Calculated properties

At the r2SCAN+SOC level, Al2Mo5W [P-4m2, #115] shows a DOS within ~0.4 eV of EF of 0.420 states/eV per atom.